First-principles data

A two-dimensional (2D) nanosheet of NbTi<sub>2</sub>Te<sub>6</sub> (C2/m) (1 layer) was studied in r²SCAN+D3(BJ), where its mean nearest-neighbour distance equals 2.771 angstrom, its z<sub>max</sub> − z<sub>min</sub> of the atomic positions equals 3.549 angstrom, its a equals 3.737 angstrom and its length of lattice vector b equals 19.40 angstrom.

A (100)-oriented surface of HfNiGe<sub>2</sub> (P4/nmm) (9.5 Å film) was studied in DFT-PBEsol, where its mean nearest-neighbour distance equals 2.505 angstrom, its vertical distance between the film's topmost and bottommost nuclei equals 7.997 angstrom and its minimum interatomic distance equals 2.284 angstrom.

Within DFT (r2SCAN), a (100)-oriented surface of Sc<sub>4</sub>RuCo (I422) (15.6 Å film) is found to have a mean nearest-neighbour distance of 2.557 angstrom, a vertical distance between the film's topmost and bottommost nuclei of 14.71 angstrom and a minimum interatomic distance of 2.372 angstrom.

Within hybrid DFT (HSE06), a (11-20)-oriented surface of strontium hexafluorotitanate (SrTiF<sub>6</sub>) (R-3m) (7.2 Å film) is found to have a mean nearest-neighbour distance of 1.951 angstrom, a vertical distance between the film's topmost and bottommost nuclei of 6.293 angstrom and a minimum interatomic distance of 1.806 angstrom.

A (11-20)-oriented surface of NaBeP (P6<sub>3</sub>/mmc) (7.3 Å film) was studied in hybrid DFT (HSE06), where its mean nearest-neighbour distance equals 2.270 angstrom, its vertical distance between the film's topmost and bottommost nuclei equals 5.951 angstrom and its minimum interatomic distance equals 1.954 angstrom.

Within hybrid DFT (HSE06), the (110) surface of NaBa2O6I (Fm-3m) (11.7 Å film) is found to have a mean nearest-neighbour distance of 2.084 angstrom, a vertical distance between the film's topmost and bottommost nuclei of 11.15 angstrom and a minimum interatomic distance of 1.828 angstrom.

A (0001)-oriented surface of VCo<sub>3</sub> (R-3m) (19.9 Å film) was studied in DFT (r2SCAN) (remark: doubtful), where its mean nearest-neighbour distance equals 2.432 angstrom, its vertical distance between the film's topmost and bottommost nuclei equals 18.24 angstrom and its minimum interatomic distance equals 2.410 angstrom.

A (111)-oriented surface of selenium (Se) (Pm-3m) (9.7 Å film) was studied in DFT (r2SCAN), where its mean nearest-neighbour distance equals 2.724 angstrom, its vertical distance between the film's topmost and bottommost nuclei equals 8.585 angstrom and its minimum interatomic distance equals 2.723 angstrom.

A (100)-oriented surface of ZrCuGa (Pnma) (12.9 Å film) was studied in DFT (r2SCAN), where its mean nearest-neighbour distance equals 2.545 angstrom, its vertical distance between the film's topmost and bottommost nuclei equals 12.28 angstrom and its minimum interatomic distance equals 2.405 angstrom.

Within DFT-PBEsol, a (110)-oriented surface of RbTlS (C2/m) (8.4 Å film) is found to have a mean nearest-neighbour distance of 2.866 angstrom, a vertical distance between the film's topmost and bottommost nuclei of 7.691 angstrom and a minimum interatomic distance of 2.657 angstrom.

Within DFT (r2SCAN), a (0001)-oriented surface of CaIn<sub>2</sub>Bi<sub>2</sub> (P6<sub>3</sub>/mmc) (9.2 Å film) is found to have a mean nearest-neighbour distance of 3.041 angstrom, a vertical distance between the film's topmost and bottommost nuclei of 6.493 angstrom and a minimum interatomic distance of 2.986 angstrom.

A (10-10)-oriented surface of ScRuIn (P-62m) (10.9 Å film) was studied in DFT (r2SCAN), where its mean nearest-neighbour distance equals 2.715 angstrom, its vertical distance between the film's topmost and bottommost nuclei equals 9.687 angstrom and its minimum interatomic distance equals 2.679 angstrom.